Crystal & Symmetry & Method & ΔE_f [eV per atom] \\
\hline
As1 Ir1 La1 P1 Ru1 & C222_1 & r²SCAN+SOC & -1.0 \\
Co2 Fe1 Ni1 & P2/m & SevenNet-l3i5 (machine-learned potential) & 0.0 \\
Ba1 Cl4 Pb1 & P4/mmm & GAM & -1.9 \\
Hf1 Mg1 Sc1 & I4mm & DFT-r2SCAN & 0.0 \\